DFT results

- an O vacancy with added N near the interface of amorphous SiO2 on amorphous InGaZnO4, 2.2 Å into the amorphous InGaZnO4 from interface 1: DFT (r2SCAN) (remark: one site in one model; a lower structure may be missing; includes a wider rearrangement of the stack; not checked against measurements) E_b(N) at constant q = +2 (vs. free N atom, E_b > 0 means bound) 2.67 eV, energy required to remove the N atom to a free atom, with the Fermi level at midgap of amorphous InGaZnO4 2.67 eV